Simulation summary

Tetrakis(dimethylamido)hafnium adsorbed on aminated monoclinic HfO2(001), with 3.8 bridging NH2 and 3.8 bridging OH per nm² (1.06 nm² cell) was studied in transition-state theory on optB88-vdW//r2SCAN+rVV10 (remark: not checked against measurements; crowded by its periodic images; the slab has a lower form), where its Arrhenius desorption activation energy of the intact molecule at 250 °C equals 1.23 eV, its log10 of the first-order rate constant for molecular desorption in s⁻¹ at 150 °C equals 9.2 and its log10 of the first-order rate constant for molecular desorption in s⁻¹ at 250 °C equals 12.1.
Tetrakis(dimethylamido)hafnium adsorbed on a full inhibitor layer of (dimethylamino)dimethyl(octyl)silane (bound by SiMe2(nOct)(NMe2) + H* → SiC10H23* + C2H7N; 2.8 per nm²), less one molecule per cell, on amorphous SiO2 with 4.1 OH per nm² (1.45 nm² cell) was studied in transition-state theory on optB88-vdW//r2SCAN+rVV10 (remark: not checked against measurements; a better pose may have been missed; one patch of a glass that a learned potential made; the reference layer relaxed to a lower form; the slab has a lower form; with estimated vibrations), where its Arrhenius desorption activation energy of the intact molecule at 250 °C equals 1.05 eV, its log10 of the first-order rate constant for molecular desorption in s⁻¹ at 150 °C equals 6.6, its log10 of the first-order rate constant for molecular desorption in s⁻¹ at 250 °C equals 9.0 and its log10 of the first-order rate constant for molecular desorption in s⁻¹ at 350 °C equals 10.6.